Calculated properties

According to r2SCAN, the (110) surface of ZnAs2O4 [P42/mbc] has a surface formation energy of 0.26 J/m².